Simulation summary

Task: estimate the LDA result for monoclinic Hf2SnS4Se2 (Cm).
Answer: calculated E_gap 0.56 eV

Task: estimate the HSE06 result for tetragonal LaMg4Ge3 (P4/mmm).
Answer: electronic density of states near the Fermi level (within about 0.2 eV) 0.214 states/eV per atom

Task: estimate the r²SCAN result for orthorhombic TaNiAl (Imma) (with the lattice vectors of TaAgAl).
Answer: electronic density of states near the Fermi level (within about 0.2 eV) 1.039 states/eV per atom

Q: What does r²SCAN give for Fe2AlGe (Fm-3m)?
A: The electronic density of states near the Fermi level (within about 0.2 eV) is 0.705 states/eV per atom, the average Fermi velocity is 3.430 10⁵ m/s, the degree of spin polarisation around EF is -47.16 % and the maximum site-projected spin moment is 0.193 Bohr magnetons.

Task: estimate the TM result for hexagonal ZrVAs2 (P63mc) (with the lattice vectors of ZrTiAs2).
Answer: electronic density of states near the Fermi level (within about 0.2 eV) 0.840 states/eV per atom, degree of spin polarisation around EF 52.48 % and maximum site-projected spin moment 1.640 Bohr magnetons

Q: What does LDA give for CuPbF6 (R-3)?
A: The electronic density of states near the Fermi level (within about 0.2 eV) is 0.331 states/eV per atom, the degree of spin polarisation around EF is -99.84 % and the maximum site-projected spin moment is 0.703 Bohr magnetons.

Q: What does r2SCAN+rVV10 give for trigonal HfSnS3Te (P3m1)?
A: The lowest optical-branch frequency at the BZ center (negative for an imaginary mode) is 17.96 1/cm.

Task: estimate the HSE06+D3(BJ) result for TiPtSe4 (P-3m1) (remark: without LO-TO splitting).
Answer: highest optical phonon frequency at Γ 325 1/cm